Calculated properties

With BLYP, we obtain for In substituting for Nb in NbTe4 [C2/c] (1 in 6) (remark: doubtful: it includes the strain energy of another functional's geometry) a substitution energy E_sub of 1.9 eV.